Simulation summary

formula, symmetry, system, method, remark, result
CoSi2, Fm-3m, "Ti_Co defect, rich limits from the elemental reference phases or the onset of spontaneous vacancy formation, neglecting secondary compound phases", RPBE on r2SCAN geometries, not checked against measurements, "Ti impurity formation energy in the Co-rich limit, referenced to bulk Ti 2.08 eV; Ti impurity formation energy in the Si-rich limit, referenced to bulk Ti 0.85 eV"
electron-attachment-induced cleavage of vapor-phase Si(SiH3)F into neutral Si(SiH3) and the atomic fluorine anion, -, -, CCSD(T)//ωB97X-D3(BJ), not checked against measurements, reaction threshold energy from thermochemistry at 0 K 2.62 eV